Simulation summary

## short-circuited W(110)/ZrO2(001)/W(110) capacitor with a polar Pca2_1 film, 8 cation planes thick, bcc W strained to fit the film, abrupt single-domain model, polarization counted from cubic fluorite, with 1/2 N added for each outermost cation at its top interface, polarized away from the top interface, at the interface that the polarization points away from
r2SCAN+rVV10 results
remark: not checked against measurements
areal density of contacts from the film's Zr to the electrode's W: 25.0 per nm²
shortest length of contacts from the film's Zr to the electrode's W: 3.00 Å
mean length of contacts from the film's Zr to the electrode's W: 3.53 Å